Computed values

Cl2 adsorbed on bare Co(0001), coverage 1.19 per nm², reacted: split into 2 × Cl (on Co), 1 Cl-Cl bond opened
functional: rev-vdW-DF2
shortest adsorbate–surface Cl–Co distance: 2.32 Å

SiCl4 adsorbed on Co/Si-terminated CoSi(100)
functional: rev-vdW-DF2
shortest Cl-Co distance (adsorbate Cl, surface Co): 2.41 Å
r$_{max}$(Cl–Si), adsorbate-internal bonds: 2.08 Å